Simulation summary

Crystal	Case	Functional	Remark	Ruthenium 3d5/2 electron binding energy below the Fermi level after calibration against a single experimental peak [eV]	Binding energy offset of the ruthenium 3d5/2 photoemission peak from the substrate's own peak [eV]
bare Ru(0001)	surface Ru atom (bonded to H and 9 Ru; level with the adsorbate-free surface's top heavy atom; one of 2 alike) beside the adsorbed product of the step NH3 → NH2* + H* (NH3 dissociates at a bond to H), coverage 0.99 per nm²	PBEsol ΔSCF on r2SCAN+rVV10 geometries	the product may have lower forms	279.67	-0.32